{"formula": "F atom loss on electron ionization of gaseous Ta(CF3)F4 leaving a rearranged Ta(CF3)F3⁺ cation and 2 free electrons", "xc": "B2GP-PLYP-D3(BJ)//ωB97X-D3(BJ)", "remark": "not checked against measurements", "reaction threshold energy from thermochemistry at 0 K [eV]": 12.58}
{"formula": "reaction CH3CHFCH3(g) + e⁻ → CH3CFCH3⁺(g) + H⁻(g) + e⁻", "case": "parent molecule: 2-fluoropropane", "xc": "PBE0-D3(BJ)//ωB97X-D3(BJ)", "remark": "not checked against measurements", "reaction threshold energy from thermochemistry at 0 K [eV]": 10.45}
{"formula": "gas-phase ion-pair process e⁻ + WO(OH) → WO⁺ + OH⁻ + e⁻", "xc": "PBE0-D3(BJ)//ωB97X-D3(BJ)", "remark": "not checked against measurements", "reaction threshold energy from thermochemistry at 0 K [eV]": 11.15}
{"formula": "the gas-phase dissociative electron attachment e⁻ + CHFBr2 → CHBr2⁻ + F", "xc": "ωB97M-V//ωB97X-D3(BJ)", "remark": "not checked against measurements", "reaction threshold energy from thermochemistry at 0 K [eV]": 2.94}
{"formula": "EI fragmentation of gaseous Cu(PH3) to Cu⁺ (Cu(PH3) + e⁻ → Cu⁺ + PH3 + 2e⁻)", "xc": "CCSD(T)//ωB97X-D3(BJ)", "remark": "not checked against measurements", "reaction threshold energy from thermochemistry at 0 K [eV]": 8.22}
{"formula": "the gas-phase dissociative ionization e⁻ + InCl(PH3) → In(PH3)⁺ + Cl + 2 e⁻", "xc": "B2GP-PLYP-D3(BJ)//ωB97X-D3(BJ)", "remark": "not checked against measurements", "reaction threshold energy from thermochemistry at 0 K [eV]": 9.60}
{"formula": "the gas-phase dissociative ionization e⁻ + PH2(NHMe) → PH(NHMe)⁺ + H + 2 e⁻", "xc": "r2SCAN-D4//ωB97X-D3(BJ)", "remark": "not checked against measurements", "reaction threshold energy from thermochemistry at 0 K [eV]": 10.15}
{"formula": "electron-impact cracking of NbOCl gas to NbO⁺ + Cl + 2e⁻", "xc": "B2GP-PLYP-D3(BJ)//ωB97X-D3(BJ)", "remark": "not checked against measurements", "reaction threshold energy from thermochemistry at 0 K [eV]": 11.62}
{"formula": "the gas-phase dissociative ionization e⁻ + Co(SiH3)(CO)3 → Co(CO)3 + SiH3⁺ + 2 e⁻", "xc": "B2GP-PLYP-D3(BJ)//ωB97X-D3(BJ)", "remark": "not checked against measurements; the double hybrid and the other functionals disagree; spin-contaminated", "reaction threshold energy from thermochemistry at 0 K [eV]": 12.15}
{"formula": "electron-induced dipolar dissociation (DD) of an isolated Al(OSiH3) molecule into Al⁺ and [SiH3O]⁻", "xc": "CCSD(T)//ωB97X-D3(BJ)", "remark": "not checked against measurements", "reaction threshold energy from thermochemistry at 0 K [eV]": 8.70}
{"formula": "the gas-phase dissociative electron attachment e⁻ + Ge(OH)(hfac) → Ge(hfac)⁻ + OH", "case": "hfac: hexafluoroacetylacetonato", "xc": "B2GP-PLYP-D3(BJ)//ωB97X-D3(BJ)", "remark": "not checked against measurements; a ground state's spin is unsure", "reaction threshold energy from thermochemistry at 0 K [eV]": 2.30}
{"formula": "dissociative electron capture by gaseous AlCl(OH)2 to give Al(OH)2⁻ and atomic chlorine", "xc": "PBE0-D3(BJ)//ωB97X-D3(BJ)", "remark": "not checked against measurements", "reaction threshold energy from thermochemistry at 0 K [eV]": 3.64}
{"formula": "H⁺ fragment ion production via e⁻ + HNiPr2 → NiPr2 + H⁺ + 2e⁻ in the gas phase", "case": "parent molecule: diisopropylamine", "xc": "r2SCAN-D4//ωB97X-D3(BJ)", "reaction threshold energy from thermochemistry at 0 K [eV]": 17.33}
{"formula": "dissociative electron capture by gaseous InCl(PH3) to give In(PH3)⁻ and atomic chlorine", "xc": "ωB97M-V//ωB97X-D3(BJ)", "remark": "not checked against measurements", "reaction threshold energy from thermochemistry at 0 K [eV]": 4.26}
{"formula": "SnCl3 + Cl⁻ channel of DEA to gaseous SnCl4", "xc": "r2SCAN-D4//ωB97X-D3(BJ)", "remark": "not checked against measurements", "reaction threshold energy from thermochemistry at 0 K [eV]": -0.11}
{"formula": "gas-phase dissociative electron attachment e⁻ + NHiPr → iPr⁻ + NH", "case": "parent molecule: isopropylaminyl radical", "xc": "ωB97M-V//ωB97X-D3(BJ)", "remark": "not checked against measurements", "reaction threshold energy from thermochemistry at 0 K [eV]": 3.61}